Simulation summary

Nb2PtSi2 in Immm | OFR2 | formation energy per atom -0.72 eV/atom
ReNb in Cmmm | PBEsol | electronic density of states near the Fermi level (within about 0.2 eV) 0.573 states/eV per atom | average Fermi velocity 7.194 10⁵ m/s
In₄SiO₈ in C2/m | r2SCAN | volume 13.0 Å3/atom
Al₂BaGeO₆ in R3̄ | PBEsol (remark: without LO-TO splitting) | highest phonon wavenumber at q = 0 (without LO–TO splitting) 657 cm⁻¹
ZrHf₃O₈ in I4̄2m, -1% biaxial strain parallel to (001) | LAK (remark: doubtful) | directional harmonic mean hole mass ⟨1/mh*⟩⁻¹ 1.279 mₑ
Al₅Ni₄Pt in P4/m, -3% biaxial strain parallel to (001) | rMS-RPBEl | electronic density of states near the Fermi level (within about 0.2 eV) 0.392 states/eV per atom
Ir₃Si in I4/mcm, -3% (110) biaxial strain, out-of-plane dimension fixed | r2SCAN | electronic density of states near the Fermi level (within about 0.2 eV) 0.491 states/eV per atom | strain energy 65.94 meV per atom | average in-plane stress (σxx + σyy)/2 (tensile > 0) -27.50 GPa
RuAl5 in P4/mmm | r2SCAN | bulk modulus 112 GPa
SiH₃F (fluorosilane) in P2₁/c, under +2.25% shear between [001] and [010] | r²SCAN+D3(BJ) | strain energy 0.047 meV per atom | τ 0.067 GPa
IrSr₂Ge in R3m | PBEsol | lowest ω_opt(Γ) (< 0 if imaginary) 77.57 cm⁻¹
HfBaAs₂O₈ in C2/m | HSE06 | formation energy per atom -2.36 eV/atom
InNiPdMg in F4̄3m | PBEsol | formation energy per atom -0.42 eV/atom
BaO₄ in C2/c | SevenNet-l3i5 (machine-learned potential) (remark: doubtful: it relaxed to a cell whose proportions differ from the given one's by over 8%) | bulk modulus 33 GPa
AsOF in P21/c | LDA (remark: doubtful: it includes the strain energy of another functional's geometry) | formation energy per atom -1.77 eV/atom
RhSr₂RaO₅ in Immm, same cell size and shape as BaSr₂RhO₅ | r2SCAN | mean nearest-neighbour distance 2.217 angstrom | average distance from the Ra site to its 10 nearest neighbors 2.940 angstrom
MoRbBr₆ in R3̄m | HSE06 | formation energy per atom -0.94 eV/atom